FeCo3B4 (Pmm2) | GGA-PBEsol | net magnetization: 0.07 Bohr magnetons per atom